First-principles data

When a Cu adatom on Ir(100) is calculated with r2SCAN+rVV10, the shortest distance to an Ir atom at the transition state of the lowest-barrier hop is 2.40 Å, the adatom height at the transition state of the easiest hop, relative to the clean surface's outermost atom is 1.96 Å, the Bader charge in the transition state (TS) of the easiest hop is 0.28 e and the magnitude of the adatom's Hirshfeld magnetic moment (spin only) at the easiest hop's transition state is 0.00 μB.